Computed values

wurtzite CdS, space group P6₃mc (No. 186), doped with Cl at 1.39% of the S sites (2.8×10^20 cm^-3), periodic array of neutral dopants, at the undoped r2SCAN+rVV10 lattice, no spin-orbit coupling
functional: r2SCAN
remark: not checked against measurements
εF − εc: 0.672 eV

bare (001)-oriented monoclinic ZrO₂ surface, etch step *ZrF3 + HF(g) → *ZrF3-F + H (on 1 F) (HF splitting its H-F bond; once the site has reacted with 3 HF), 1.07 nm² cell
functional: rev-vdW-DF2//r2SCAN+rVV10
remark: not checked against measurements; other bonds change too; the product isn't quite the equation's; the surface is metastable, as it has a lower form
energy of reaction (infinitely separated reactants to product): -0.32 eV